Within HISS, CaPd2Ag4 (space group I4/mmm) is found to have a density of states within about 0.4 eV of the Fermi level of 0.239 states/eV per atom. Within r2SCAN, FeCoPt6Cu8 (space group P-1) is found to have a density of states within about 0.4 eV of the Fermi level of 0.466 states/eV per atom, a spin polarisation near the Fermi level of -28.03 %, a largest spin moment on one atom of 3.274 μB and an energy of mixing from CoPt3Cu4 and FePt3Cu4 in the C2/m structure of -2.135 meV/atom.